{"compound": "orthorhombic Ga2Pd2Ba3", "space_group": "Immm", "method": "r²SCAN", "quadrupole coupling size (Ga) [MHz]": 13.7, "highest NQR line (Ga) [MHz]": 7.28}
{"compound": "Sr3Ru4Ga4", "space_group": "I-43m", "method": "r²SCAN", "quadrupole coupling size (Ru) [MHz]": 72.6, "highest NQR line (Ru) [MHz]": 21.8, "field gradient Vzz (Ga) [×10²¹ V/m²]": -10.6, "field gradient's asymmetry (Ga)": 0.00, "quadrupole coupling size (Ga) [MHz]": 43.9, "highest NQR line (Ga) [MHz]": 21.9}